Cd4S3Se in P3m1, No. 156 by PBE+D3(BJ) → electron effective mass m* 0.11 m0